Computed values

C₁₂H₂₃NO₄ in Cc, #9
functional: r²SCAN+rVV10
electron effective mass at 2° from the c axis: 3.0 m_0
conduction-band effective mass 2° off the bc-plane normal: 26 m_0
me*[010]: 36 m_0

K2MgGeSe4 in I-42m
functional: r²SCAN+rVV10
electron eff. mass (ab plane): 0.54 m_0
electron effective mass along [001]: 0.73 m_0

Ba₅Te₄Se in Immm, #71
functional: r²SCAN+rVV10
me*[010]: 0.37 m_0
a-axis electron effective mass: 0.41 m_0
electron effective mass along [001]: 0.50 m_0

Cs₃NaZn₂Cl₈ in P3̄m1, #164
functional: r²SCAN+rVV10
electron eff. mass (ab plane): 0.43 m_0
electron effective mass along [001]: 0.45 m_0

C₂₄H₁₂B₂N₄O₄ in P1̄, #2
functional: r²SCAN+rVV10
electron effective mass along an axis tilted 3 degrees from [11̄0]: 1.2 m_0
electron effective mass along an axis tilted 15 degrees from [111̄]: 6.6 m_0
electron effective mass along an axis tilted 13 degrees from [101]: 25 m_0

Sr2TaO3N in Cmcm
functional: DFT (r2SCAN)
electron effective mass along [001]: 0.17 m_0
me*[010]: 0.28 m_0

tetragonal YOF in P4/nmm, #129
functional: DFT (r2SCAN)
electron eff. mass (ab plane): 0.87 m_0
electron effective mass along [001]: 1.1 m_0

Sr₆N₃Cl₂F in P3̄m1, #164
functional: DFT (r2SCAN)
electron eff. mass (ab plane): 0.47 m_0
electron effective mass along [001]: 0.77 m_0